First-principles data

HfSSe, sheet
functional: hybrid DFT (HSE06)
remark: doubtful
VBM depth below vacuum: 6.37 eV

ordered HfSe1.5S0.5, sheet, +1.6% uniaxial strain along a shortest lattice vector
functional: DFT-PBE
VBM depth below vacuum: 5.71 eV

BSb, sheet
functional: DFT (LDA)
VBM depth below vacuum: 4.70 eV

Hf2Pt2Se3S5, sheet
functional: r2SCAN+rVV10
VBM depth below vacuum: 5.96 eV

WMoS3Se, sheet, +1.6% uniaxial strain in its plane, at right angles to a shortest lattice vector
functional: DFT-PBEsol
remark: doubtful
VBM depth below vacuum: 5.89 eV

Sb2SeTe2, sheet, +0.75% biaxial strain in its plane
functional: HSE06@PBE
remark: doubtful
VBM depth below vacuum: 5.61 eV

InSe (indium selenide), sheet, -1.5% biaxial strain in its plane
functional: PW91
VBM depth below vacuum: 6.08 eV

GeS, sheet, +2.4% biaxial strain in its plane
functional: revPBE
VBM depth below vacuum: 5.14 eV